At the PBEsol on HSE06 geometries level, the Rh_Ti defect in rutile (titanium dioxide) (charge +2, spin 3/2, about C2 symmetry, nucleus: O with 3 Ti at 1.93 to 1.99 Å, 4.5 Å from the atom with the most spin, mean of 4 alike) (remark: the ground state is unsure) shows an isotropic hyperfine parameter a for ¹⁷O of -0.33 MHz, an electron–nuclear dipolar coupling constant T for ¹⁷O (A∥ = A_iso + 2T) of -0.85 MHz and a local spin population from Voronoi analysis of 0.015 electrons. According to r2SCAN on HSE06 geometries, a vacancy of Al next to interstitial H in theta-Al2O3 [C2/m] (charge -1, spin 1/2, on the Al site with 4 O at a mean 1.77 Å, about Cs symmetry, nucleus: O with 2 Al at 1.89 to 1.90 Å, with the most spin) (remark: in a test radical the isotropic part was over 25% off the all-electron value) has an isotropic hyperfine parameter a for ¹⁷O of -102 MHz and an electron–nuclear dipolar coupling constant T for ¹⁷O (A∥ = A_iso + 2T) of -128 MHz. According to DFT-HSE06, the Ir_Ga defect in IGZO (InGaZnO4) [No. 10] (Ga and Zn ordered in rows, charge 0, spin 1, about Cs symmetry, nucleus: O with 1 Ga at 1.86 Å, 1 Zn at 1.99 Å and 1 Ir at 2.02 Å, 2.02 Å from the atom with the most spin, mean of 2 alike) has an isotropic hyperfine parameter a for ¹⁷O of -22.5 MHz, an electron–nuclear dipolar coupling constant T for ¹⁷O (A∥ = A_iso + 2T) of 4.75 MHz, a ¹⁷O quadrupole coupling constant of 6.02 MHz, a η of 0.54, a local spin population from Voronoi analysis of 0.125 electrons and an atomic s spin population ρs (PAW sphere) of 0.005 electrons. At the DFT-HSE06 level, the Cr_Mg defect in magnesium oxide (MgO) (charge +2, spin 1, about C2h symmetry, nucleus: O with 6 Mg at 2.09 to 2.12 Å, 3.62 Å from the atom with the most spin, mean of 4 alike) shows an isotropic hyperfine parameter a for ¹⁷O of -0.23 MHz, an electron–nuclear dipolar coupling constant T for ¹⁷O (A∥ = A_iso + 2T) of -0.21 MHz, a ¹⁷O quadrupole coupling constant of -0.09 MHz and a local spin population from Voronoi analysis of 0.000 electrons. According to PBEsol on HSE06 geometries, the Os_Hf defect in monoclinic hafnium oxide [No. 14] (charge +3, spin 1/2, about C1 symmetry, nucleus: O with 1 Os at 1.94 Å and 3 Hf at 2.27 to 2.43 Å, 1.94 Å from the atom with the most spin) has an isotropic hyperfine parameter a for ¹⁷O of -2.89 MHz, an electron–nuclear dipolar coupling constant T for ¹⁷O (A∥ = A_iso + 2T) of -15.0 MHz, a ¹⁷O quadrupole coupling constant of -5.75 MHz and a local spin population from Voronoi analysis of 0.090 electrons. According to DFT-HSE06, the Al_Zr-Ta_Hf complex in HZO (HfZrO4) [No. 7] (polar orthorhombic phase, Hf and Zr in alternate (001) planes, charge -1, spin 1/2, about C1 symmetry, nucleus: O with 2 Zr at 2.03 to 2.17 Å and 1 Hf at 2.11 Å, 3.58 Å from the atom with the most spin) has an isotropic hyperfine parameter a for ¹⁷O of -5.78 MHz, an electron–nuclear dipolar coupling constant T for ¹⁷O (A∥ = A_iso + 2T) of -0.97 MHz, a ¹⁷O quadrupole coupling constant of 1.52 MHz, a η of 0.57, a local spin population from Voronoi analysis of 0.011 electrons and an atomic s spin population ρs (PAW sphere) of 0.001 electrons. At the DD-PBE0 on HSE06 geometries level, the Mg_Ti-V_O complex in tetragonal strontium titanate [No. 140] (charge +1, spin 1/2, on the O site with 4 Sr and 2 Ti at a mean 2.49 Å, about C1 symmetry, nucleus: O with 2 Ti at 1.93 to 2.02 Å and 3 Sr at 2.65 to 2.85 Å, 2.85 Å from the atom with the most spin) (remark: this charge is never the stable one; some of the distortion may be the host's own) shows an isotropic hyperfine parameter a for ¹⁷O of -4.99 MHz, an electron–nuclear dipolar coupling constant T for ¹⁷O (A∥ = A_iso + 2T) of -6.20 MHz, a ¹⁷O quadrupole coupling constant of -1.36 MHz and a local spin population from Voronoi analysis of 0.036 electrons. At the PBEsol on HSE06 geometries level, the C_O-N_O complex in monoclinic zirconia [No. 14] (charge 0, spin 1/2, on the O site with 4 Zr at a mean 2.21 Å and the O site with 3 Zr at a mean 2.09 Å, about C1 symmetry, nucleus: O with 3 Zr at 2.06 to 2.14 Å, 4.95 Å from the atom with the most spin) (remark: this charge is never the stable one) shows an isotropic hyperfine parameter a for ¹⁷O of -10.2 MHz, an electron–nuclear dipolar coupling constant T for ¹⁷O (A∥ = A_iso + 2T) of -1.65 MHz, a ¹⁷O quadrupole coupling constant of -0.83 MHz and a local spin population from Voronoi analysis of 0.011 electrons. According to PBEsol on HSE06 geometries, the Cu_Zn-Li_Zn complex in zinc oxide (ZnO) (charge 0, spin 1, about Cs symmetry, nucleus: O with 1 Cu at 1.92 Å and 3 Zn at 1.98 to 2.00 Å, 1.92 Å from the atom with the most spin) has an isotropic hyperfine parameter a for ¹⁷O of -3.80 MHz, an electron–nuclear dipolar coupling constant T for ¹⁷O (A∥ = A_iso + 2T) of 4.44 MHz, a ¹⁷O quadrupole coupling constant of 1.30 MHz and a local spin population from Voronoi analysis of 0.110 electrons. According to PBEsol on HSE06 geometries, F on O's site next to P on Si's site in ZrSiO4 [I41/amd] (charge +1, spin 1/2, about Cs symmetry, nucleus: O with 1 P at 1.54 Å and 2 Zr at 2.22 to 2.41 Å, 1.54 Å from the atom with the most spin, mean of 2 alike) (remark: this charge is never the stable one) has an isotropic hyperfine parameter a for ¹⁷O of -34.2 MHz, an electron–nuclear dipolar coupling constant T for ¹⁷O (A∥ = A_iso + 2T) of -14.9 MHz, a ¹⁷O quadrupole coupling constant of -4.83 MHz and a local spin population from Voronoi analysis of 0.088 electrons. At the DFT-HSE06 level, the Y_La-H_i complex in A-type lanthanum oxide (charge 0, spin 1/2, about Cs symmetry, nucleus: O with 1 Y at 2.24 Å, 3 La at 2.38 to 2.46 Å and 1 H at 2.56 Å, 2.56 Å from the atom with the most spin) (remark: this charge is never the stable one) shows an isotropic hyperfine parameter a for ¹⁷O of -8.61 MHz, an electron–nuclear dipolar coupling constant T for ¹⁷O (A∥ = A_iso + 2T) of -6.72 MHz, a ¹⁷O quadrupole coupling constant of -0.43 MHz, a η of 0.47, a local spin population from Voronoi analysis of 0.037 electrons and an atomic s spin population ρs (PAW sphere) of 0.001 electrons. At the DFT-HSE06 level, the Hf_Si-Sn_Si complex in α-quartz silica (charge -1, spin 1/2, about C1 symmetry, nucleus: O with 1 Si at 1.59 Å and 1 Sn at 1.99 Å, 1.99 Å from the atom with the most spin) (remark: a lower, rearranged state exists) shows an isotropic hyperfine parameter a for ¹⁷O of -50.3 MHz, an electron–nuclear dipolar coupling constant T for ¹⁷O (A∥ = A_iso + 2T) of -9.56 MHz, a ¹⁷O quadrupole coupling constant of -4.17 MHz, a η of 0.70, a local spin population from Voronoi analysis of 0.060 electrons and an atomic s spin population ρs (PAW sphere) of 0.006 electrons. According to DFT-HSE06, S on O's site in rutile SnO2 [P42/mnm] (charge +1, spin 1/2, about C2v symmetry, nucleus: O with 3 Sn at 2.06 to 2.08 Å, 2.98 Å from the atom with the most spin, mean of 4 alike) (remark: this charge is never the stable one) has an isotropic hyperfine parameter a for ¹⁷O of -5.99 MHz, an electron–nuclear dipolar coupling constant T for ¹⁷O (A∥ = A_iso + 2T) of -5.29 MHz, a ¹⁷O quadrupole coupling constant of 6.35 MHz, a η of 0.19, a local spin population from Voronoi analysis of 0.030 electrons and an atomic s spin population ρs (PAW sphere) of 0.001 electrons. According to r2SCAN on HSE06 geometries, a vanadium substitutional on hafnium in hafnium silicate (HfSiO4) [No. 141] (charge -1, spin 1, about Cs symmetry, nucleus: O with 1 Si at 1.62 Å, 1 Hf at 2.10 Å and 1 V at 2.28 Å, 2.28 Å from the atom with the most spin) (remark: in a test radical the isotropic part was over 25% off the all-electron value) has an isotropic hyperfine parameter a for ¹⁷O of 0.97 MHz and an electron–nuclear dipolar coupling constant T for ¹⁷O (A∥ = A_iso + 2T) of 0.77 MHz. According to DD-PBE0 on HSE06 geometries, the W_In-V_In complex in bixbyite indium oxide (charge +1, spin 1/2, on the In site with 6 O at a mean 2.18 Å and the In site with 6 O at a mean 2.19 Å, about C1 symmetry, nucleus: O with 3 In at 2.16 to 2.30 Å, with the most spin) (remark: this charge is never the stable one) has an isotropic hyperfine parameter a for ¹⁷O of -43.1 MHz, an electron–nuclear dipolar coupling constant T for ¹⁷O (A∥ = A_iso + 2T) of -128 MHz, a ¹⁷O quadrupole coupling constant of -14.2 MHz and a local spin population from Voronoi analysis of 0.884 electrons. At the DFT-HSE06 level, the Fe_Ga-S_O complex in monoclinic gallium oxide (charge 0, spin 5/2, on the O site with 3 Ga at a mean 1.91 Å and the Ga site with 6 O at a mean 2.00 Å, about C1 symmetry, nucleus: O with 3 Ga at 1.86 to 2.10 Å and 1 Fe at 2.01 Å, 2.01 Å from the atom with the most spin) shows an isotropic hyperfine parameter a for ¹⁷O of -9.22 MHz, an electron–nuclear dipolar coupling constant T for ¹⁷O (A∥ = A_iso + 2T) of -2.61 MHz, a ¹⁷O quadrupole coupling constant of -2.60 MHz, a η of 0.32, a local spin population from Voronoi analysis of 0.094 electrons and an atomic s spin population ρs (PAW sphere) of 0.006 electrons.